Calculated properties

1. Ba2InVO6 (P-3m1): PBE+U volume 14.3 Å³ per atom